Computed values

[r²SCAN] Be5CaP4 (#160): formation energy = -0.5 eV per atom
[r2SCAN+rVV10] AsIn2N (#122): net magnetic moment = 0.0 μB per atom
[r2SCAN+rVV10] ZrMoO5 (P-1): calculated band gap = 2.6 eV
[r2SCAN+U] Na6Mn3Si2O10 (P1): shear modulus = 23 GPa, Young's modulus = 61 GPa
[r²SCAN] AgAlO6Ti2 (#55): calculated least direct gap = 2.33 eV
[r²SCAN] o-N4Zr3: formation energy = -1.7 eV per atom
[r²SCAN] AsKTc (#129): volume = 29 Å³ per atom
[HSE06] LiLuN4O12 (#1): volume = 22 Å³ per atom
[r²SCAN] wurtzite-derived N3PZn2: net magnetic moment = 0.0 μB per atom
[r2SCAN+U+rVV10] Bi2CoO6Sn (#15): largest atomic moment = 2.62 μB, magnetisation = 0.00 T, lead of parallel spins over the best other order = -4 meV per magnetic atom
[r²SCAN] Al3O5Zn (#11): formation energy = -2.9 eV per atom
[r2SCAN+U] BaLaV2O6 (I-4m2): largest atomic moment = 1.35 μB, magnetisation = 0.00 T, lead of parallel spins over the best other order = -13 meV per magnetic atom
[rev-vdW-DF2] Bi4PoTe4Se (R3m): calculated band gap = 0.2 eV
[r2SCAN+rVV10] AuSb3Ti2Zn (#5): calculated band gap = 0.0 eV
[r²SCAN] zircon (O4SiZr): bulk modulus = 226 GPa [measured: bulk modulus 227.9 GPa (zircon, single crystal, 298 K, adiabatic, nonmetamict)]
[r²SCAN] cobalt pentlandite (Co9S8) (remark: the magnetic order is undecided): largest atomic moment = 0.29 μB, magnetisation = 0.00 T, size of the spin polarisation at Fermi level = 0.00 %, lead of parallel spins over the best other order = -0.4 meV per magnetic atom